C3TaV2 (P-62c, no. 190) | PBEsol | atomic volume 10 Å³ per atom
AlNi3Zn2 (P4/mmm, no. 123), neutral Ni vacancy (14-fold site), 24-atom simulation cell, with respect to the elemental phases | LDA (remark: doubtful: it includes the strain energy of another functional's geometry) | ΔE_f 1.4 eV
N3TiZr2(001) surface (I4/mmm, no. 139), 20.3 Å thick | PBEsol | vacuum work function 2.3 eV
HfN8Si5 (Pm, no. 6), Ce substitutional on Si (site 5 of 5), 1/15 substitution | PBE0 | calculated width of the largest electronic gap close to E_F 3.905 eV | calculated energy separation between the highest filled and lowest empty states 3.905 eV
AlGa2N3 (Imm2), (100) surface, 7.9 Å film | r²SCAN | electron affinity 3.6 eV
tetragonal WO3 (P4/ncc), (100) surface, 7.9 Å film | r²SCAN | E_vac − E_VBM 8.9 eV
Br7ClTaY (P1, no. 1) | PET-OMat-S+D3(BJ) (machine-learned potential) | bulk modulus K 11 GPa
CMoTi (P3m1, no. 156) | PBE | density of states within about 0.4 eV of the Fermi energy 0.614 states/eV per atom
Sc6Te2V (P-62m, no. 189) | PET-MAD-S 1.6 (machine-learned potential) | polycrystalline shear modulus in the Voigt-Reuss-Hill approximation 33.36 GPa | isotropic Young's modulus in the Voigt–Reuss–Hill (VRH) scheme 84.22 GPa | stiffness matrix element C11 104.1 GPa | stiffness matrix element C12 48.36 GPa | stiffness matrix element C13 42.11 GPa | stiffness matrix element C33 70.70 GPa
Bi2GeTe4 (R3m, no. 160), sheet, 1 ML | r²SCAN+rVV10 | heat of formation -0.1 eV/atom
GaIn2N3 (I-4m2, no. 119) | HSEsol | calculated minimum direct energy gap 0.844 eV
TiCoSi4 (Amm2), (010) surface, 3.5 Å film | r²SCAN | vacuum work function 4.7 eV
tungsten phosphide(100) surface (I4_1md, no. 109), 8.0 Å thick | PET-OMat-S (machine-learned potential) | surface energy γ 2.2 J m-2
Co4GeSi5Zr6 (Cm, no. 8) | PBEsol | density of states within about 0.4 eV of the Fermi energy 0.755 states/eV per atom
Hf5N5O2 (C2/m, no. 12) | LDA | density of states within about 0.4 eV of the Fermi energy 0.110 states/eV per atom
B20 rhenium monosilicide(001) surface, 4.8 Å thick | PBE | density of states within about 0.2 eV of the Fermi energy 0.672 states/eV per atom
N2NbSY(11-20) surface (P-6m2, no. 187), 7.3 Å thick | PBE (remark: doubtful: it includes the strain energy of another functional's geometry) | surface energy γ 0.7 J m-2
AlAsGeSe (P4/mmm, no. 123) | PET-OMAD-S (machine-learned potential) | heat of formation -0.2 eV/atom
Mo3Ir (Pm-3n) | PBEsol | density of states within about 0.4 eV of the Fermi energy 1.075 states/eV per atom
Al2As2GaP (Imm2, no. 44) | HSE06@PBE | calculated VBM–CBM gap 2.2 eV
W2S3Se (Cm), sheet, 1 layer | PBE+D3(BJ) (remark: doubtful) | electron affinity 3.9 eV
AlN3ScY(11-20) surface (P3m1, no. 156), 9.5 Å thick | PBEsol | E_vac − E_VBM 3.2 eV
nisbite (nickel diantimonide), neutral Sb self-interstitial, supercell of 24 atoms | r²SCAN | density of states within about 0.4 eV of the Fermi energy 0.419 states/eV per atom
Na2Bi2SeS3 (Imm2) | LDA | calculated density 5.783 g/cc | average nearest-neighbor distance 2.787 Å | cell length a 5.605 Å | lattice parameter b 5.671 Å | lattice parameter c 11.55 Å | average bond length from S to its 6 closest atoms 2.836 Å